DFT results

According to HSE06 + Boltzmann transport with a constant mean free path, RbBi$_2$ (Fd$\bar{3}$m, No. 227) (crystal structure from r2SCAN) (remark: the same calculation in r2SCAN missed its lab check; without dispersion, so weakly bound layers or chains may lie too far apart) has an ordinary R$_H$ at 295 K (low-field limit, negative if electron-like) of -0.572 ×10⁻¹⁰ m³/C.